Crystal  Case  Functional  Remark  Defect formation energy (DFE) at the electrode's EF, w.r.t. La(dhcp) and Hf(hcp) [eV]
La on Hf's site in a stack of monoclinic HfO₂(010) between TiN(001) electrodes with 7.5 more O per nm²  3.0 Å from the electrode's outer plane at interface 1, in the monoclinic HfO2, at a site bonded to 7 O, 9.4×10¹³ per cm²  r²SCAN  one site in one model; includes another atom's leaving its site; includes a wider rearrangement of the stack; not checked against measurements  1.79